Computed values

* orthorhombic Al2C7N2Si7 (space group Pmn2_1, #31): DD-r2SCANH offset of the lowest direct gap above the band gap computed with DD-r²SCANH 0.03 eV
* Zn2InPSe2 (space group P3m1): DD-r2SCANH with spin-orbit coupling offset of the lowest direct gap above the band gap computed with DD-r²SCANH 0.00 eV
* rhombohedral BeLi2Nb4O8 (space group R-3m, #166): DD-r2SCANH with spin-orbit coupling offset of the lowest direct gap above the band gap computed with DD-r²SCANH 0.00 eV
* rhombohedral PoS2 (space group R-3m, #166): DD-r2SCANH with spin-orbit coupling offset of the lowest direct gap above the band gap computed with DD-r²SCANH 0.11 eV
* rhombohedral InPSe3Zn3 (space group R3m, #160): DD-r2SCANH with spin-orbit coupling offset of the lowest direct gap above the band gap computed with DD-r²SCANH 0.00 eV
* monoclinic AlB3CaO7 (space group Pc, #7): DD-r2SCANH offset of the lowest direct gap above the band gap computed with DD-r²SCANH 0.29 eV
* hexagonal BaHg2Te3 (space group P-62m, #189): DD-r2SCANH with spin-orbit coupling offset of the lowest direct gap above the band gap computed with DD-r²SCANH 0.01 eV
* rhombohedral Cs2NaO9P3 (space group R3, #146): DD-r2SCANH with spin-orbit coupling offset of the lowest direct gap above the band gap computed with DD-r²SCANH 0.18 eV
* orthorhombic AlCsF6Mg (space group Imma, #74): DD-r2SCANH with spin-orbit coupling offset of the lowest direct gap above the band gap computed with DD-r²SCANH 0.09 eV
* tetragonal CaO6Ta2 (space group P4_2/mnm, #136): DD-r2SCANH with spin-orbit coupling offset of the lowest direct gap above the band gap computed with DD-r²SCANH 0.00 eV
* hexagonal Br9MgRb3Ti (space group P6_3, #173): DD-r2SCANH with spin-orbit coupling offset of the lowest direct gap above the band gap computed with DD-r²SCANH 0.02 eV
* InSnTaO6 (space group P42nm): DD-r2SCANH with spin-orbit coupling offset of the lowest direct gap above the band gap computed with DD-r²SCANH 0.00 eV
* HfMo2O8 (space group P-3m1): DD-r2SCANH with spin-orbit coupling offset of the lowest direct gap above the band gap computed with DD-r²SCANH 0.07 eV
* orthorhombic O8V2W (space group Cmm2, #35): DD-r2SCANH with spin-orbit coupling offset of the lowest direct gap above the band gap computed with DD-r²SCANH 0.58 eV
* trigonal IrNaSe2 (space group P-3m1, #164): DD-r2SCANH with spin-orbit coupling offset of the lowest direct gap above the band gap computed with DD-r²SCANH 0.13 eV
* wurtzite AlAs (space group P6_3mc, #186): DD-r2SCANH with spin-orbit coupling offset of the lowest direct gap above the band gap computed with DD-r²SCANH 0.21 eV
* rhombohedral Br6GeNa2Sn (space group R3, #146): DD-r2SCANH with spin-orbit coupling offset of the lowest direct gap above the band gap computed with DD-r²SCANH 0.00 eV
* Ti2SnO6 (space group Pbcn): DD-r2SCANH with spin-orbit coupling offset of the lowest direct gap above the band gap computed with DD-r²SCANH 0.17 eV
* tetragonal GeSi2 (space group P4_2/ncm, #138): DD-r2SCANH with spin-orbit coupling offset of the lowest direct gap above the band gap computed with DD-r²SCANH 0.97 eV
* orthorhombic BeMg3S4 (space group Pmn2_1, #31): DD-r2SCANH offset of the lowest direct gap above the band gap computed with DD-r²SCANH 0.00 eV
* orthorhombic B3Ge (space group Imma, #74): DD-r2SCANH with spin-orbit coupling offset of the lowest direct gap above the band gap computed with DD-r²SCANH 0.01 eV
* SeZn: DD-r2SCANH with spin-orbit coupling offset of the lowest direct gap above the band gap computed with DD-r²SCANH 0.00 eV
* orthorhombic O4SiSn (space group Cmcm, #63): DD-r2SCANH with spin-orbit coupling offset of the lowest direct gap above the band gap computed with DD-r²SCANH 0.24 eV
* rhombohedral CuLiO3Ti (space group R3c, #161): DD-r2SCANH with spin-orbit coupling offset of the lowest direct gap above the band gap computed with DD-r²SCANH 0.01 eV